monoclinic hafnium(IV) oxide [P21/c, No. 14], complex formed by an Al-on-Hf substitution and a Ta-on-Hf substitution
functional: PBE0
remark: the host may rearrange around Al_Hf–Ta_Hf(+2)
transition level above valence band (+2/+1): 0.60 eV